Computed values

We ran HSE06 on MoTiTe4 (P2/m) and found that its theoretical E_gap is 0.00 eV. We ran r2SCAN on PdPtGe (P6₃mc) (-2.4% isotropic strain within the (0001) plane) and found that its lattice constant a is 3.993 Å, its lattice constant c is 6.904 Å, its theoretical density is 13.03 g/cm³, its mean nearest-neighbor separation is 2.478 Å, its minimum first-shell distance around Pt is 2.464 Å and its longest Pt–neighbour distance in the first coordination sphere is 2.955 Å. We ran PBEsol on Ti4Co3IrBi4 (P-43m) and found that its onset of the high-absorption region (α ≥ 10/μm) is 1.545 eV, its reflectance R at λ = 589 nm is 61.81 %, its k (589 nm) is 4.095, its RI at 193 nm is 1.555 and its k (193 nm) is 2.137. We ran PBEsol on HgCdZn5O7 (R3m) and found that its theoretical E_gap is 0.00 eV.